Simulation summary

orthorhombic SnSi4C (space group Imm2, #44) was studied in HISS (remark: without LO-TO splitting), where its ω_max(Γ) equals 603 cm-1.
L21 TiCo2Ge (using the TiCo2Si cell parameters) was studied in r²SCAN (remark: without LO-TO splitting), where its ω_max(Γ) equals 291 cm-1.
Within r²SCAN, trigonal Be5CdTe6 (beryllium cadmium telluride) (space group P31m, #157) (remark: without LO-TO splitting) is found to have an ω_max(Γ) of 477 cm-1.
Within PBEsol, PdNi2Al (space group P4/mmm) (-1% uniaxial strain along [001]) (remark: without LO-TO splitting) is found to have an ω_max(Γ) of 309 cm-1.
In6NP4As (space group R3) (-2% biaxial strain in the (0001) plane) was studied in SevenNet-l3i5+D3(BJ) (machine-learned potential) (remark: without LO-TO splitting), where its ω_max(Γ) equals 388 cm-1.
Within r²SCAN, orthorhombic MgZn5S6 (magnesium zinc sulfide) (space group Pmm2, #25) (remark: without LO-TO splitting) is found to have an ω_max(Γ) of 376 cm-1.
TaNbMo4 (space group P-3m1) was studied in HSE06 (remark: without LO-TO splitting), where its ω_max(Γ) equals 270 cm-1.
Within r²SCAN, SrAg2S2 (space group P-3m1) (remark: without LO-TO splitting) is found to have an ω_max(Γ) of 258 cm-1.
Within PBEsol, orthorhombic GeTiO4 (space group Cmmm, #65) (remark: without LO-TO splitting) is found to have an ω_max(Γ) of 799 cm-1.
TaPt5 (space group Cmmm) (at 8 GPa) was studied in PET-MAD-S 1.6 (machine-learned potential) (remark: without LO-TO splitting), where its ω_max(Γ) equals 188 cm-1.
Cu2Rh3Al5 (space group P4/mmm) was studied in PBEsol (remark: without LO-TO splitting), where its ω_max(Γ) equals 384 cm-1.
Within PET-OMat-S (machine-learned potential), tetragonal MgCu2VTe4 (magnesium copper vanadium telluride) (space group I-42m, #121) (remark: without LO-TO splitting) is found to have an ω_max(Γ) of 272 cm-1.
Within r²SCAN, tetragonal Mg-Rh-Ag compound Mg4RhAg (space group P4/mmm, #123) (remark: without LO-TO splitting) is found to have an ω_max(Γ) of 342 cm-1.
trigonal KLiBe2Sb2 (potassium lithium beryllium antimonide) (space group P-3m1, #164) was studied in PET-MAD-S 1.6 (machine-learned potential) (remark: without LO-TO splitting), where its ω_max(Γ) equals 451 cm-1.
Within HSE06, HfTiBS (space group P63mc) (remark: without LO-TO splitting) is found to have an ω_max(Γ) of 613 cm-1.
Within SevenNet-0 (machine-learned potential), hexagonal Ta-Mo-Pt compound TaMoPt6 (space group P-6m2, #187) (remark: without LO-TO splitting) is found to have an ω_max(Γ) of 138 cm-1.